Computed values

compound  space group  case  functional  remark  formation energy E_f [eV]
NbMoAl10 intermetallic  R-3, No. 148  point defect Mo_{Nb}^{×}, 48-atom cell, from the pure elements  GGA-PBEsol  -  0.1
In2GaAlSb4  R3m  neutral In-on-Ga antisite, 32-atom cell, from the pure elements  TPSS  doubtful: it includes the strain energy of another functional's geometry  0.2
CuAu-ordered Ga2SbAs  P-4m2, No. 115  point defect V_{Ga}^{×}, 32-atom cell, from the pure elements  GGA-PBE  -  2.3
Sc3In2AlN6 (scandium indium aluminum nitride)  P3m1, No. 156  point defect V_{N}^{×} (site 4 of 6), 36-atom cell, from the pure elements  GGA-PBE  -  3.8